| Crystal | Space group | Case | Theory | Result |
|---|---|---|---|---|
| LaAgOS | P3m1 | +3.6% uniaxial strain along [1-100], other dimensions held | DFT (PBEsol) | energy difference ΔE with respect to the unstrained lattice 10.77 meV/atom; uniaxial stress (+ tensile, − compressive) 4.486 GPa |
| CoAgSi2 | Pmc21 | -3% biaxial strain in the (100) plane | DFT (PBEsol) | N(E) within ~0.2 eV of EF 0.348 states/eV per atom; energy difference ΔE with respect to the unstrained lattice 10.94 meV/atom |
| hexagonal close-packed Pt | - | - | DFT-LDA | N(E) within ~0.2 eV of EF 1.866 states/eV per atom |
| ZrTaSi4 | Amm2 | - | DFT (PBEsol) | E_f -0.55 eV atom⁻¹ |